DFT results

WMnMg2N4 (space group P21/m, #11) by r2SCAN → E_form -0.8 eV per atom
MnGeO5B (space group P21/c, #14) by r²SCAN+U → total magnetic moment per atom 0.5 μB/atom